interstitially incorporated Au in amorphous Ta4N, atom relaxed after insertion at the largest voids, unweighted mean over sites by RPBE on r2SCAN geometries (remark: the same calculation in r2SCAN missed its lab check; a learned potential made the glass; other atoms move most in some hops; some hops don't start from their lowest state; single hops understate the barrier to diffusion) -> E_m of the easiest single hop 2.13 eV, E_sol at the saddle point of the easiest hop, referenced to bulk Au 1.81 eV
interstitially incorporated Bi in amorphous Ru50Zr50, atom relaxed after insertion at the largest voids, unweighted mean over sites by PBEsol on r2SCAN geometries (remark: the same calculation in r2SCAN missed its lab check; a learned potential made the glass; single hops understate the barrier to diffusion) -> E_m of the easiest single hop 1.37 eV
interstitially incorporated Li in amorphous Ta50N32O18, atom relaxed after insertion at the largest voids, unweighted mean over sites by RPBE on r2SCAN geometries (remark: the same calculation in r2SCAN missed its lab check; a learned potential made the glass; the glass settled further at some sites; single hops understate the barrier to diffusion) -> E_m of the easiest single hop 1.34 eV, E_sol at the saddle point of the easiest hop, referenced to bulk Li 0.26 eV
interstitially incorporated Au in amorphous W36Si14N50, atom relaxed after insertion at the largest voids, unweighted mean over sites by r2SCAN (remark: this method missed its lab check; a learned potential made the glass; other atoms move most in some hops; the glass settled further at some sites; single hops understate the barrier to diffusion) -> E_m of the easiest single hop 1.36 eV, E_sol at the saddle point of the easiest hop, referenced to bulk Au 2.59 eV
interstitially incorporated Sb in amorphous W36Si14N50, atom relaxed after insertion at the largest voids, unweighted mean over sites by RPBE on r2SCAN geometries (remark: the same calculation in r2SCAN missed its lab check; a learned potential made the glass; some hops end in hardly any well; other atoms move most in some hops; the glass settled further at some sites; single hops understate the barrier to diffusion) -> E_m of the easiest single hop 1.92 eV, E_sol at the saddle point of the easiest hop, referenced to bulk Sb 3.44 eV
an extra Si atom in amorphous Ru72B28, relaxed from the largest voids, mean over sites by PBEsol on r2SCAN geometries (remark: the same calculation in r2SCAN missed its lab check; a learned potential made the glass; single hops understate the barrier to diffusion) -> E_m of the easiest single hop 1.29 eV
an extra Ag atom in amorphous Ru72B28, relaxed from the largest voids, mean over sites by RPBE on r2SCAN geometries (remark: the same calculation in r2SCAN missed its lab check; a learned potential made the glass; single hops understate the barrier to diffusion) -> E_m of the easiest single hop 2.00 eV
interstitially incorporated Pt in amorphous Ta75Si25, atom relaxed after insertion at the largest voids, unweighted mean over sites by r2SCAN (remark: this method missed its lab check; a learned potential made the glass; single hops understate the barrier to diffusion) -> E_m of the easiest single hop 0.89 eV, E_sol at the saddle point of the easiest hop, referenced to bulk Pt 0.82 eV
interstitially incorporated La in amorphous W39Si23N38, atom relaxed after insertion at the largest voids, unweighted mean over sites by RPBE on r2SCAN geometries (remark: the same calculation in r2SCAN missed its lab check; a learned potential made the glass; the glass settled further at some sites; some hops end in hardly any well; single hops understate the barrier to diffusion) -> E_m of the easiest single hop 3.37 eV
interstitially incorporated Sb in amorphous W4N, atom relaxed after insertion at the largest voids, unweighted mean over sites by PBEsol on r2SCAN geometries (remark: the same calculation in r2SCAN missed its lab check; a learned potential made the glass; single hops understate the barrier to diffusion) -> E_m of the easiest single hop 1.93 eV, E_sol at the saddle point of the easiest hop, referenced to bulk Sb 3.53 eV
an extra Mg atom in amorphous W36Si14N50, relaxed from the largest voids, mean over sites by PBEsol on r2SCAN geometries (remark: the same calculation in r2SCAN missed its lab check; a learned potential made the glass; other atoms move most in some hops; some hops don't start from their lowest state; single hops understate the barrier to diffusion) -> E_m of the easiest single hop 1.30 eV, E_sol at the saddle point of the easiest hop, referenced to bulk Mg -0.35 eV
interstitially incorporated In in amorphous Cu50Ta50, atom relaxed after insertion at the largest voids, unweighted mean over sites by r2SCAN (remark: this method missed its lab check; a learned potential made the glass; single hops understate the barrier to diffusion) -> E_m of the easiest single hop 1.11 eV
interstitially incorporated La in amorphous W2C, atom relaxed after insertion at the largest voids, unweighted mean over sites by RPBE on r2SCAN geometries (remark: the same calculation in r2SCAN missed its lab check; a learned potential made the glass; other atoms move most in some hops; some hops don't start from their lowest state; single hops understate the barrier to diffusion) -> E_m of the easiest single hop 3.25 eV, E_sol at the saddle point of the easiest hop, referenced to bulk La 5.65 eV
an extra Si atom in amorphous Ru50Zr50, relaxed from the largest voids, mean over sites by PBEsol on r2SCAN geometries (remark: the same calculation in r2SCAN missed its lab check; a learned potential made the glass; some hops don't start from their lowest state; single hops understate the barrier to diffusion) -> E_m of the easiest single hop 1.04 eV
interstitially incorporated B in amorphous Ru50Ti50, atom relaxed after insertion at the largest voids, unweighted mean over sites by RPBE on r2SCAN geometries (remark: the same calculation in r2SCAN missed its lab check; a learned potential made the glass; single hops understate the barrier to diffusion) -> E_m of the easiest single hop 0.75 eV
an extra Mg atom in amorphous Ta39Al14N47, relaxed from the largest voids, mean over sites by PBEsol on r2SCAN geometries (remark: the same calculation in r2SCAN missed its lab check; a learned potential made the glass; single hops understate the barrier to diffusion) -> E_m of the easiest single hop 1.35 eV, E_sol at the saddle point of the easiest hop, referenced to bulk Mg 1.92 eV
an extra Y atom in amorphous Ti47N33O20, relaxed from the largest voids, mean over sites by PBEsol on r2SCAN geometries (remark: the same calculation in r2SCAN missed its lab check; a learned potential made the glass; other atoms move most in some hops; single hops understate the barrier to diffusion) -> E_m of the easiest single hop 1.83 eV, E_sol at the saddle point of the easiest hop, referenced to bulk Y 0.14 eV
an extra Sn atom in amorphous Ru50Zr50, relaxed from the largest voids, mean over sites by r2SCAN (remark: this method missed its lab check; a learned potential made the glass; other atoms move most in some hops; single hops understate the barrier to diffusion) -> E_m of the easiest single hop 1.35 eV
interstitially incorporated In in amorphous Ni55W45, atom relaxed after insertion at the largest voids, unweighted mean over sites by r2SCAN (remark: this method missed its lab check; a learned potential made the glass; other atoms move most in some hops; some hops end in hardly any well; single hops understate the barrier to diffusion) -> E_m of the easiest single hop 2.27 eV
an extra Pt atom in amorphous Pd80Si20, relaxed from the largest voids, mean over sites by PBEsol on r2SCAN geometries (remark: the same calculation in r2SCAN missed its lab check; a learned potential made the glass; some hops end in hardly any well; single hops understate the barrier to diffusion) -> E_m of the easiest single hop 0.90 eV
interstitially incorporated Re in amorphous Ta40W35Si25, atom relaxed after insertion at the largest voids, unweighted mean over sites by PBEsol on r2SCAN geometries (remark: the same calculation in r2SCAN missed its lab check; a learned potential made the glass; some hops end in hardly any well; other atoms move most in some hops; the glass settled further at some sites; single hops understate the barrier to diffusion) -> E_m of the easiest single hop 1.24 eV, E_sol at the saddle point of the easiest hop, referenced to bulk Re 2.03 eV
interstitially incorporated Bi in amorphous Mo2C, atom relaxed after insertion at the largest voids, unweighted mean over sites by PBEsol on r2SCAN geometries (remark: the same calculation in r2SCAN missed its lab check; a learned potential made the glass; other atoms move most in some hops; single hops understate the barrier to diffusion) -> E_m of the easiest single hop 2.17 eV, E_sol at the saddle point of the easiest hop, referenced to bulk Bi 5.22 eV
interstitially incorporated Bi in amorphous Ta50C25N25, atom relaxed after insertion at the largest voids, unweighted mean over sites by PBEsol on r2SCAN geometries (remark: the same calculation in r2SCAN missed its lab check; a learned potential made the glass; other atoms move most in some hops; single hops understate the barrier to diffusion) -> E_m of the easiest single hop 3.58 eV
an extra Au atom in amorphous Ru46W28N26, relaxed from the largest voids, mean over sites by RPBE on r2SCAN geometries (remark: the same calculation in r2SCAN missed its lab check; a learned potential made the glass; other atoms move most in some hops; the glass settled further at some sites; single hops understate the barrier to diffusion) -> E_m of the easiest single hop 1.71 eV, E_sol at the saddle point of the easiest hop, referenced to bulk Au 2.94 eV
interstitially incorporated Re in amorphous Ti42Si8N50, atom relaxed after insertion at the largest voids, unweighted mean over sites by RPBE on r2SCAN geometries (remark: the same calculation in r2SCAN missed its lab check; a learned potential made the glass; the glass settled further at some sites; single hops understate the barrier to diffusion) -> E_m of the easiest single hop 1.63 eV, E_sol at the saddle point of the easiest hop, referenced to bulk Re 2.80 eV
an extra Ag atom in amorphous W50Si20N30, relaxed from the largest voids, mean over sites by r2SCAN (remark: this method missed its lab check; a learned potential made the glass; the glass settled further at some sites; other atoms move most in some hops; some hops don't start from their lowest state; single hops understate the barrier to diffusion) -> E_m of the easiest single hop 1.77 eV, E_sol at the saddle point of the easiest hop, referenced to bulk Ag 3.53 eV
interstitially incorporated Ta in amorphous Ru70Ta30, atom relaxed after insertion at the largest voids, unweighted mean over sites by PBEsol on r2SCAN geometries (remark: the same calculation in r2SCAN missed its lab check; a learned potential made the glass; other atoms move most in some hops; single hops understate the barrier to diffusion) -> E_m of the easiest single hop 1.91 eV